Simulation summary

At the r2SCAN+SOC level, LaGa6Zn (P4/mmm) shows a volume of 19.4 Å^3/atom.
At the rMS-RPBEl level, CaLa2Te3 (P-3m1) shows a formation energy from the elements of -1.64 eV/atom.
At the HSEsol level, Sn2Pd2AuSb (R-3m, no. 166) (in the unit cell of AuIn2Sn2Sb) shows a theoretical electronic band gap of 0.00 eV.
According to r²SCAN, K2SeS (P63mc) (+4.5% biaxial strain in the (0001) plane) has a theoretical electronic band gap of 1.67 eV.
In experiments on AgGaS2 (I-42d), the band gap is 2.73 eV. According to mTASK, chalcopyrite AgGaS2 (I-42d) has a theoretical electronic band gap of 2.51 eV.
At the r²SCAN level, Li2ThPbSe4 (P2/m) (remark: without LO-TO splitting) shows a highest-frequency Γ mode without LO–TO splitting of 233 cm⁻¹.
At the MACE-MPA-0 (machine-learned potential) level, Ti2Sr3GeO9 (P-3m1, no. 164) shows a formation energy from the elements of -3.00 eV/atom.
At the LDA level, CoGeSi (F-43m, no. 216) shows a volume of 13.2 Å^3/atom.
At the HSE06 level, Ag2ScBSe4 (I-4) shows a volume of 23.4 Å^3/atom.
According to r²SCAN, Sc4Al2CN (P-3m1) has a volume of 16.8 Å^3/atom.
According to HSE06, RuInCsH6 (P312, no. 149) has a theoretical E_g^dir of 3.358 eV, a modulus of rigidity (Hill average) of 13.29 GPa, an E_VRH of 35.88 GPa, an elastic modulus C11 of 94.48 GPa, an elastic modulus C12 of 47.03 GPa and an elastic modulus C13 of 10.56 GPa.
At the PET-MAD-S 1.6 (machine-learned potential) level, Ca2Ag8ZnHg (P-6m2) shows a K_0 of 66 GPa.